Simulation summary

Crystal	Symmetry	System	Theory	Result
Ag4TiGeS6	Cm	external pressure of 8 GPa	DFT-PBEsol	computed band gap 0.00 eV
Zr3S2Se2Te2	P-3m1	under biaxial strain of +2% in the (0001) plane	r2SCAN+D3(BJ)	strain normal to the (0001) plane -1.060 %